First-principles data

GLLB-SC predicts that an atomically thin sheet of WMoS3Te has an electron effective mass m* of 0.45 m0.